First-principles data

With DFT-r2SCAN, we obtain for the (100) facet of Al₁₁Cu (C2/m, #12) (7.2 Å thin film) a surface energy γ of 0.78 J m-2.